Computed values

Within DFT-r2SCAN, stannite Cu2ZnSiS4 (I-42m) is found to have a magnetic moment of 0.00 μB/atom.